Calculated properties

DD-PBE0 on HSE06 geometries predicts that vanadium (V, which isn't a vacancy) on Si's site in alpha-quartz SiO2 (space group P3221) (charge -1, spin 1, about C2 symmetry, nucleus: V with 4 O at 1.86 Å, part of the defect and with the most spin) (remark: not checked against measurements) has an eQV_zz/h (⁵¹V) of -0.47 MHz.